Simulation summary

When an In atom (bonded to 5 O and 1 H; to 6 O without the defect; 2.02 Å from the defect) at an O vacancy holding two H (charge 0; as two H on metals; the missing O was bonded to 2 In and 2 Zn; nearest metals Zn at 2.0 Å, In at 2.1 Å, In at 2.2 Å, Zn at 2.5 Å and Zn at 3.4 Å) in amorphous In-Ga-Zn oxide (In:Ga:Zn = 2:1:1) is calculated with r2SCAN (remark: not checked against measurements; a learned potential made the glass; with the core hole its sign may differ), the initial-state In 1s core-level binding energy shift relative to the In average in the defect-free film is 0.62 eV and the initial-state In 1s core-level shift (CLS) from the same atom's binding energy in the pristine structure is 0.55 eV. We ran r2SCAN+rVV10//rev-vdW-DF2 on cleavage of hydrogen from surface-bound CH<sub>3</sub>C, with CH<sub>2</sub>C and H both staying adsorbed, on θ-CuAl<sub>2</sub>(001) terminated by aluminum (remark: not checked against measurements) and found that its energy of reaction with all species adsorbed separately is 0.73 eV. We ran CCSD(T)//ωB97X-D3(BJ) on the electron-impact fragmentation of GaF<sub>2</sub>(OH) gas into the cation GaF(OH)⁺ and the atomic anion F⁻ (remark: not checked against measurements) and found that its 0 K thermochemical threshold energy is 10.47 eV. When a C atom (in C2H6Al; bonded to 3 H and Al; one of 2 alike) of reacted AlMe3 (split into C2H7AlO (with OH from the slab, on O) and CH3 (on Si)) on silicon (100) surface (2×1) whose dimers each carry one hydrogen atom and one OH group, with all the groups on the same side of the row (coverage 0.85 × 10¹⁴ cm⁻²) is calculated with r2SCAN ΔSCF on r2SCAN+rVV10 geometries (remark: not checked against measurements; other products may be lower), the chemical shift of the carbon 1s binding energy relative to carbon bound to 3 H and Al in vapour-phase trimethylaluminium is -1.45 eV, the C 1s core-level shift in the initial-state approximation, referenced to C bonded to 3 H and Al in gaseous Al(CH3)3 is -0.35 eV and the final-state (screening) part of the C 1s shift (relative to C bonded to 3 H and Al in gaseous AlMe3) is -1.10 eV. We ran HSE06 on a threefold-coordinated Si atom (O_3≡Si•) near the interface of SiO<sub>2</sub> on Si(001) (model 3) (3.6 Å deep in a-SiO<sub>2</sub>, measured from interface 2) (remark: one site in one model; this method missed its lab check) and found that its thermodynamic transition level ε(+1/0) relative to the Si valence band maximum is 0.08 eV, its E<sub>C</sub> − E<sub>t</sub> (+1/0, Si) is 1.05 eV, its E<sub>t</sub> − E<sub>v</sub> (+1/0), a-SiO<sub>2</sub> is 4.00 eV and its conduction band minimum of amorphous SiO<sub>2</sub> minus the (+1/0) charge transition level is 3.47 eV. When gaseous IrS3⁺ (singlet, rearranged, cation of: iridium trisulfide) is calculated with ωB97X-D3(BJ) (remark: lacks the spin-orbit correction), the charge on the Ir atom from Hirshfeld population analysis (HPA) is 0.31 e, the Hirshfeld q<sub>min</sub>(S) is 0.20 e and the maximum S partial atomic charge (Hirshfeld) is 0.27 e. We ran HSE06 on r2SCAN+rVV10 geometries on a free-standing (001) slab of tetragonal (P42/nmc) ZrO<sub>2</sub> with 6 cation layers (indices referred to a 3.6 × 3.6 × 5.2 Å cell, 1 O adsorbed as peroxide per 26 Å² surface cell on each side) (remark: this method missed its lab check; the k-mesh can miss a band edge) and found that its ionisation energy from the bulk band edge (mean of both faces) is 8.95 eV. When a free-standing (112) film of 8 cation layers cut from tetragonal (P42/nmc) Hf0.5Zr0.5O2 (indexed on a 3.6 × 3.6 × 5.2 Å cell, Hf and Zr in alternate planes, with 1 H2O taken up on each face per 37 Å² cell) is calculated with r2SCAN+rVV10 (remark: not checked against measurements; it may have no barrier to the lower form; sensitive to the arrangement of H; only metastable; the k-mesh can miss a band edge), the higher of the two faces' vacuum levels minus the valence band edge energy is 7.57 eV, the ionization energy (IE) on the side with the lower vacuum energy is 7.35 eV, the electron affinity referenced to the higher of the slab's two vacuum levels is 3.15 eV, the electron affinity χ at the face with the lower vacuum level is 2.93 eV and the theoretical VBM–CBM gap (counting any surface states) is 4.42 eV. We ran DLPNO-CCSD(T)/CBS//B3LYP-D4 plus ωB97M-V/SMD solvation with no outer waters and a literature proton hydration energy on the equilibrium in water between reactants [GeCl(OH)<sub>4</sub>]⁻ + Cl⁻ + H⁺ and products [GeCl<sub>2</sub>(OH)<sub>3</sub>]⁻ + H<sub>2</sub>O (remark: not checked against measurements, and ωB97M-V/SMD's mean absolute error on binding constants is 8.1 log units) and found that its log10(K<sub>eq</sub>) at T = 25 °C is 8.6. We ran PBE0-D3(BJ)//ωB97X-D3(BJ) on the gas-phase dissociative ionization e⁻ + GaCl2(NMe2) → GaCl2 + NMe2⁺ + 2 e⁻ (remark: not checked against measurements; a ground state's spin is unsure; the ion is taken intact, though it has a lower isomer) and found that its 0 K thermochemical threshold energy is 11.69 eV. When a surface O atom (bonded to H and Si; donating an H bond to O; 1.2 Å below the adsorbate-free surface's top heavy atom) beside reacted H2O (split into OH (on Si) and H (on O)) on surface of dried amorphous SiO<sub>2</sub>, with exposed Si atoms under strain and 1.4 free OH per square nanometre (coverage 0.69 × 10¹⁴ cm⁻²) is calculated with r2SCAN ΔSCF on r2SCAN+rVV10 geometries (remark: its lab check passed, but had no case like this; one small patch, and a learned potential made the glass; the surface is metastable, as it has a lower form; other products may be lower), the O 1s core-level binding energy (CLBE, from the surface's pre-adsorption vacuum level, aligned to one measured peak) is 537.95 eV, the O 1s CLS relative to the substrate component is -0.22 eV, the initial-state O 1s chemical shift referenced to the substrate signal is -0.60 eV and the final-state component of the O 1s CLS (referenced to the substrate line) is 0.38 eV. When the reaction O-H* + MoOCl4 → O-MoOCl3* + HCl on disordered RuO<sub>2</sub> layer on Ru(0001), with 3.8 OH per nm² (a model of ruthenium's native oxide) (at a gas pressure of 10 Pa, in a 1.57 nm² simulation cell) is calculated with transition-state theory on optB88-vdW//r2SCAN+rVV10 (remark: r2SCAN+rVV10 missed its lab check on sticking probabilities; includes a rearrangement of the surface; its electronic state is in doubt; one patch of a glass that a learned potential made; other bonds change too; with estimated vibrations), the log10 of the site-normalized net reaction rate in s⁻¹ at 150 °C, with competing channels neglected is 3.5, the log10 of the site-normalized net reaction rate in s⁻¹ at 250 °C, with competing channels neglected is 4.1, the log10 of the site-normalized net reaction rate in s⁻¹ at 350 °C, with competing channels neglected is 4.1 and the log10 of the site-normalized net reaction rate in s⁻¹ at 450 °C, with competing channels neglected is 4.1.